hydrogenated amorphous silicon (a-Si:H) containing 10% hydrogen (H12Si108 supercell), reaction Si-Si + H2 → Si-H + H-Si of one molecule with one Si-Si bond, at one 2.34 Å bond picked for a low transition state, with the attacked Si bonded to 4 Si, and the leaving Si to 4 Si at angles of 93°, 104° and 139° to the bond; r2SCAN+rVV10 (remark: barely checked against measurements; a learned potential made the glass; other bonds change too; probably about 0.2 eV too low, to judge by coupled cluster on molecules; the highest of 3 saddles); barrier height from the molecule's lowest-energy configuration adjacent to the bond: 0.64 eV
Si0.5Ge0.5(100)-(2×1), with one H on each dimer atom, Cl atom (bonded to Ge of the surface) of reacted SOCl2 (split into ClOS (on Si) and Cl (on Ge)), coverage 0.82 per nm²; HSE06 ΔSCF on r2SCAN+rVV10 geometries (remark: its lab check passed, but had no case like this; one random arrangement of the alloy; other products may be lower); Cl 2p3/2 BE (vs. E_vac of the adsorbate-free surface, one-point calibration to experiment): 203.31 eV
dissociation of adsorbed CH3CHCH into adsorbed CH3CCH and H on Mo(111); optB88-vdW//rev-vdW-DF2 (remark: the same calculation in rev-vdW-DF2 missed its lab check); energy barrier for the surface reaction from the adsorbed initial state: 0.58 eV
O-deficient, Mn-doped monoclinic Hf0.5Zr0.5O2 (P21/c), 6.25% of cation sites holding Mn and 3.12% of O sites empty for charge neutrality, stress-free, one quasi-random Hf15Zr15Mn2O62 cell; HSE06 on r2SCAN+rVV10 geometries (remark: not checked against measurements); E − E_Pca2_1: -64.6 meV per formula unit
monoclinic hafnium oxide, C incorporated on the O sublattice, charge +4, at a 3-fold site of O, C1 symmetry, local vibrational mode: the highest of 3, mainly a stretch of O-C; DFT-r2SCAN; fractional contribution of the defect's carbon atom to the kinetic energy of the mode: 0.61; modal KE fraction (O neighbour, 1.30 Å from defect C): 0.33; modal KE fraction (O neighbour, 1.33 Å from defect C): 0.05
CuAu-ordered AlAs2Ga, Sb incorporated on the Al sublattice, an ordered alloy; r2SCAN with HSE06 band edges (remark: such peaks were too low in GaN); photoluminescence peak energy for radiative recombination of a conduction-band electron with the defect in charge state +2: 0.82 eV
Cl_O defect in amorphous InGaZnO4, at an O site originally bonded to Zn at 1.96 Å, In at 2.03 Å, In at 2.08 Å; HISS (remark: a learned potential made the glass; not checked against measurements; one site in one model); reaction energy for filling the oxygen vacancy with ½Cl2 (charge state 0 → +1, Fermi level at the CBM, negative if favorable): -1.52 eV; reaction energy for filling the oxygen vacancy with ½Cl2 (charge state +2 → +1, Fermi level at the CBM, negative if favorable): -2.30 eV
HF-mediated Ge–O cleavage of Ge(OH)3-OSiH3 in water (cluster model for the oxide of SiGe), 3 further explicit waters, etchant at 1 mol/L, associative path; DLPNO-CCSD(T)/CBS//B3LYP-D4 plus ωB97M-V/SMD solvation (remark: this method missed its lab check); Gibbs free energy of the reactant complex relative to the separated reactants at 25 °C: 27.3 kJ mol⁻¹; Gibbs energy change at 25 °C on going from the separated reactants to transition state 1 (Ge-F formation accompanied by 2 H transfers): 47.9 kJ mol⁻¹; relative free energy ΔG of the adduct IM1 at 25 °C (separated reactants taken as zero): 37.9 kJ mol⁻¹; relative Gibbs energy of the adduct INT2 (25 °C, separated reactants as zero): 34.7 kJ mol⁻¹; Gibbs free energy of TS3 (Ge-O bond cleavage) relative to the separated reactants at 25 °C: 33.7 kJ mol⁻¹; Gibbs energy ΔG of the post-reactive complex relative to the reactants at infinite separation (25 °C): 26.0 kJ mol⁻¹
sulfur interstitial at the Σ75 asymmetric grain boundary (3 -4 0)/(2 -11 10) in face-centered cubic copper, misorientation angle 52.2°, site ranked 3 of 62 from the most stable by a learned potential, 1.04 solute atoms per nm²; PBEsol + Landauer transport (remark: the same calculation in r2SCAN missed its lab check on pure metals' clean boundaries); segregation-induced change in GB specific resistance: 0.097 fΩ m²; area-specific resistance: 0.292 fΩ m²; R̄: 25.4 %; specific Landauer conductance (per unit area): 0.8716 ×10¹⁵ S/m²
amorphous HfO2 capacitor with TiN(001) electrodes and 5.2 excess O atoms per nm², added Ti atom (bonded to 6 O at 1.80 to 2.42 Å; 2.6 Å into the amorphous HfO2 from the electrode's outer plane) at Ti on Hf's site (2.6 Å into the amorphous HfO2 from the electrode's outer plane) in a stack; LAK ΔSCF on r2SCAN geometries (remark: atoms' shifts narrowly missed their lab check; one small model of the interface; the stack has a lower, rebuilt form; a final state screened by an electron from the metal, up to 1 eV under the poorly screened one); Ti 2p3/2 binding energy relative to the Fermi level, calibrated to one measured line: 457.04 eV; ΔE_B(Ti 2p) relative to the electrode-interior average without the defect: 2.12 eV
amorphous WO3 with 4.1 OH per nm² (a model of tungsten's native oxide), HfCl4 adsorbed on a full inhibitor layer of (dimethylamino)trimethylsilane (bound by SiMe3(NMe2) + H* → SiC3H9* + C2H7N; 2.7 per nm²), less one molecule per cell,, 1.46 nm² cell, gas at 10 Pa; transition-state theory on rev-vdW-DF2//r2SCAN+rVV10 (remark: not checked against measurements; one patch of a glass that a learned potential made; with estimated vibrations); log10 θ_eq of the intact molecule at 250 °C, neglecting reactions: -5.1
hexagonal gallium nitride, Ga vacancy complexed with a H interstitial defect, charge +1, spin 3/2, about Cs symmetry, nucleus: Ga with 4 N at 1.93 to 1.94 Å, 1.94 Å from the atom with the most spin, mean of 2 alike, the lower in isotropic coupling's size of 2 such; r2SCAN on HSE06 geometries (remark: a state with opposed spins is lower; the ground state is unsure); C_Q(⁶⁹Ga): 10.5 MHz; spin density integrated over the atom's Voronoi cell: -0.006 electrons
gaseous COBr, name: bromooxocarbon; CCSD(T)//ωB97X-D3(BJ) (remark: not checked against measurements); vertical ionization potential: 9.96 eV; EA_vert: 2.12 eV; adiabatic EA (anion relaxes to weakly associated fragments): 3.55 eV; VDE of the anionic complex of weakly interacting fragments: 3.37 eV
β-silicon nitride, interstitial N, charge 0, spin 1/2, about Cs symmetry, nucleus: Si with 5 N at 1.74 to 1.83 Å, 1.83 Å from the atom with the most spin; DD-PBE0 on HSE06 geometries (remark: the isotropic part lacks core polarization); Fermi-contact hyperfine coupling a for silicon-29: 10.6 MHz; ²⁹Si anisotropic hyperfine parameter b (with A∥ = a + 2b): 0.83 MHz
bare (0001) face of ruthenium, reaction RuCp2 → C10H9Ru* + H* (by C-H scission; RuCp2 = bis(cyclopentadienyl)ruthenium) at a full inhibitor layer of butanal (bound by butanal → C4H7O* + ½ H2; 3.8 per nm²), 1.57 nm² cell, gas at 10 Pa; transition-state theory on rev-vdW-DF2//r2SCAN+rVV10 (remark: not checked against measurements; the inhibitors move aside, over an unknown barrier; with estimated vibrations); Arrhenius activation energy of the reaction from the adsorbed state at 250 °C: 1.69 eV; log10 of the rate constant from the adsorbed state in s⁻¹ at 250 °C: -4.2; decadic logarithm of the reverse reaction rate constant, k in s⁻¹, at 250 °C: 0.3; log10 of the reactive sticking probability at 250 °C: -15.7
Zn_Si defect 4.9 Å beneath the Ni/Si-terminated (111) surface of NiSi, axes b < a < c; BEEF-vdW on rescaled rev-vdW-DF2 geometries (remark: the same calculation in rev-vdW-DF2 missed its lab check on pure metals); energy to replace one silicon atom with zinc using the elemental solids as reservoirs: 0.59 eV
amorphous SiO2 containing one OH for every six silicon atoms (simulated as Si36O75H6), reaction Si-OH + NH3 → Si-NH2 + H2O of one molecule with one Si-OH bond, at one 1.62 Å bond picked for a low product, with the attacked Si bonded to 4 O, and the leaving O to 1 H and 1 Si at an angle of 114° to the bond; r2SCAN+rVV10 (remark: the glass is a bond-switching model; other bonds change too); ZPE correction to the energy of the reactant complex (relative to the isolated molecule and pristine glass): 0.17 eV
Ru4 cluster on Co(0001), lowest form found, unreacted with the surface; RPBE (remark: the same calculation in r2SCAN+rVV10 missed its lab check; its magnetic state differs between methods); cluster binding energy per atom vs. separated adatoms on the surface (positive = bound): 0.56 eV; adatom detachment energy (one atom, final state an isolated adatom): 1.20 eV; energy per metal atom referenced to the bulk phase of the metal: 1.23 eV; E_b = (E_slab + n E_atom − E_cluster/slab)/n: 4.75 eV; dissociation energy into adsorbed 2-atom and 2-atom clusters: 1.60 eV
bare Si(100) p(2x2) slab with tilted dimers, one impact of a neutral 50 eV Ar atom, incident at 30° from the normal, on a line that passes 0.40 Å from Si 0.7 Å below the top and 1.33 Å from Si 1.4 Å below the top, slab at 0 K, depths below the host's highest atom, negative above it; r2SCAN molecular dynamics (remark: one trajectory, not a mean); lattice kinetic energy of the slab at time 23.2 fs: 7.21 eV; lattice kinetic energy of the slab at time 30 fs: 34.50 eV; lattice kinetic energy of the slab at time 73.4 fs: 24.65 eV; lattice kinetic energy of the slab at time 121.5 fs: 7.74 eV; lattice kinetic energy of the slab at time 156 fs: 7.50 eV; lattice kinetic energy of the slab at time 201.6 fs: 8.33 eV
the reaction RhH(CO)2* + H* → Rh(CO)2* + H2* on Al/Rh-terminated RhAl(110); r2SCAN+rVV10//rev-vdW-DF2 (remark: this method puts whole depositions too far uphill); energy of reaction with all species adsorbed separately: -0.02 eV
B4 zinc oxide, Cu incorporated on the Zn sublattice complexed with a Zn vacancy, charge -1, spin 1, about Cs symmetry, nucleus: Zn with 4 O at 1.94 to 1.99 Å, 3.21 Å from the atom with the most spin, mean of 2 alike; DFT-HSE06; eQV_zz/h (⁶⁷Zn): 8.25 MHz; nuclear quadrupole coupling asymmetry η: 0.55; spin density integrated over the atom's Voronoi cell: 0.005 electrons; l = 0 projected spin population in the atom's PAW sphere: -0.003 electrons; atomic p spin population ρ_p (PAW sphere): -0.002 electrons; d-projected spin magnetization within the atom's PAW sphere: 0.009 electrons
adsorbed Hf(CH3NCH2)(N(CH3)2) on HfN(100) with Hf/N termination; r2SCAN+rVV10//rev-vdW-DF2 (remark: the same calculation in rev-vdW-DF2 missed its lab check; the program warned about an electronic state); formation energy referenced to solid Hf and gas-phase CH4, NH3 and H2: 1.78 eV
amorphous SiO2 with 4.1 OH per nm², reaction O-H* + Hf(MeCp)2Me2 → O-Hf(MeCp)2Me* + CH4 (Hf(MeCp)2Me2 = dimethylbis(methylcyclopentadienyl)hafnium) at a full inhibitor layer of bis(dimethylamino)dimethylsilane (bound by SiMe2(NMe2)2 + H* → SiC4H12N* + C2H7N; 2.1 per nm²), 1.45 nm² cell, gas at 10 Pa; transition-state theory on HSE06-D3(BJ)//r2SCAN+rVV10 (remark: not checked against measurements; one patch of a glass that a learned potential made; the slab has a lower form; with estimated vibrations); log10 of the site-normalized net reaction rate in s⁻¹ at 150 °C, with competing channels neglected: -13.5; log10 of the site-normalized net reaction rate in s⁻¹ at 250 °C, with competing channels neglected: -11.5; log10 of the site-normalized net reaction rate in s⁻¹ at 350 °C, with competing channels neglected: -10.2
wurtzite AlN with 4.17% Ca and 4.17% Sn on the cation sublattice, stress-free, one quasi-random Al44Ca2Sn2N48 cell; DFT-PBEsol; κ_⊥ (static, perpendicular to c, fixed strain): 8.66; c-axis static dielectric constant, strain-clamped: 10.40
adsorbate-free Pt (111) facet, C atom (in C9H9O3Ru; bonded to O and Ru, and to Pt of the surface; one of 2 alike) of the adsorbed product of the step Ru(dmbd)(CO)3 → C9H9O3Ru* + H* (Ru(dmbd)(CO)3 dissociates at a C-H bond of one of the diene's methyls; dmbd = 2,3-dimethylbutadiene), coverage 0.94 per nm²; RPBE ΔSCF on r2SCAN+rVV10 geometries (remark: its lab check passed, but had no case like this; the program warned about the relaxation's electronic state; the product may have lower forms); C 1s binding energy (referenced to the Fermi level, calibrated to one measured line): 285.68 eV
pre-reaction adduct of MoO2Br2 and SiF(OSiH3)3 on the gas-phase pathway to MoO(OSi(OSiH3)3)Br2F, singlet; second reactant: a molecular model of a fluoride; surface modeled: silica; PBE0-D3(BJ)//ωB97X-D3(BJ) (remark: not checked against measurements); relative enthalpy at 298 K (vs. separated reactants): -25.7 kJ mol⁻¹
zinc blende gallium phosphide (F-43m, No. 216), S incorporated on the P sublattice, charge +1, no free-carrier scattering, 1e20 defects/cm³; HSE06 (partly with r2SCAN force constants) + T-matrix and Boltzmann transport (remark: the same calculation in r2SCAN missed its lab check on dopants that give free carriers); mean rate of pure mass-difference scattering of phonons by defects at 0.5 THz: 2.1e-06 ns⁻¹; mean rate of pure mass-difference scattering of phonons by defects at 1 THz: 3.7e-05 ns⁻¹; mean rate of pure mass-difference scattering of phonons by defects at 1.5 THz: 0.00021 ns⁻¹; mean rate of pure mass-difference scattering of phonons by defects at 2 THz: 0.00088 ns⁻¹; mean rate of pure mass-difference scattering of phonons by defects at 3 THz: 0.0089 ns⁻¹
CuI + Al(CH3)3 → Cu(CH3) + Al(CH3)2I (gas-phase ligand exchange); PBE0-D3(BJ)//ωB97X-D3(BJ) (remark: not checked against measurements); molar reaction enthalpy Δ_rH at T = 298 K: 23.2 kJ mol⁻¹
isolated neutral B–Re atom pair, lowest electronic state found, classical scattering by the repulsive part of the potential, B striking Re at rest, by laboratory energy; scalar-relativistic r2SCAN (remark: not checked against measurements); cross-section for nuclear stopping at an energy of 106 eV: 27.6 eV Å²; cross-section for nuclear stopping at an energy of 317 eV: 48.6 eV Å²; cross-section for nuclear stopping at an energy of 1058 eV: 78.5 eV Å²; cross-section for nuclear stopping at an energy of 3174 eV: 108 eV Å²
indium aluminum nitride InAl7N8 (Cm, No. 8), Cd incorporated on the Al sublattice, an ordered alloy, on the 2a site with 4 N neighbours at a mean 1.91 Å, with chemical potentials relative to the elements of 0 eV for Cd and -3.06 eV for Al; r2SCAN with HSE06 band edges (remark: not converged with the cell's size; not checked against measurements); formation energy in the 0 charge state with the Fermi level at the valence band maximum: 2.80 eV; formation energy in the -1 charge state with the Fermi level at the valence band maximum: 3.92 eV; E_form (E_F at midgap): 1.66 eV
vacancy left by a missing Ca atom in the Ca-terminated (111) surface of C15 Al2Ca, top atoms shifted to the lowest form found in the cut's own cell; PBEsol + transition-state theory with r2SCAN vibrations (remark: the same calculation in r2SCAN missed its lab check on pure metals' adatoms; this form of the face wouldn't be stable in equilibrium); decimal logarithm of the defect diffusivity in cm²/s at 300 °C: -6.8; log10 of the mass-transfer surface diffusivity δ_s·D_s in cm^3/s at 100 °C, stoichiometric composition: -21.9; log10 of the mass-transfer surface diffusivity δ_s·D_s in cm^3/s at 300 °C, stoichiometric composition: -18.2; log10 of the mass-transfer surface diffusivity δ_s·D_s in cm^3/s at 400 °C, stoichiometric composition: -17.1
Si dangling bond back-bonded to two N and one O near the Si4O5N2/Si(001) interface, 1.9 Å into the amorphous Si4O5N2 from interface 1, total charge 0, reaction: Si• + HF → Si-F + H; RPBE (remark: one path at one site in one model; the bonds that change differ from those named; the released atom ends up bonded, not free; may include a change elsewhere in the stack; not checked against measurements); E_IS relative to neutral DB + HF(g): -0.11 eV; energy of the transition state with respect to the neutral dangling bond plus free HF: 0.96 eV; ΔE(∞), reactants and products each at infinite separation: -0.32 eV